Calculated properties

Calculations on hexagonal PtPd3 (P-6m2, hexagonal) (on the lattice of PtAu3) with LDA yield a calculated bandgap of 0.00 eV. With HSE06, we obtain for cubic Sr2YFeO6 (Fm-3m, cubic) (remark: not the ground state; doubtful: two programs disagree under PBEsol) a calculated bandgap of 2.29 eV. With r2SCAN, we obtain for Sn2GeSi (P3m1) (+1.5% biaxial strain in the (11-20) plane, other dimensions held) a calculated bandgap of 0.00 eV. With WC, we obtain for Cu3SbS4 (P-43m) (+2.4% uniaxial strain along [111]) a calculated bandgap of 0.00 eV. As measured, unstrained Cu3SbS4 (famatinite, I-42m) has a band gap of 0.74 eV (298 K).